Simulation summary

Compound; Space group; Method; Remark; Formation energy [eV per atom]
TlSe-type KInS2; I4/mcm; DFT-LDA; doubtful: it includes the strain energy of another functional's geometry; -1.02
monoclinic V₄Cr₄Mo intermetallic; Cm, No. 8; r²SCAN; doubtful: the reference from which the result counts may be unsound; 0.04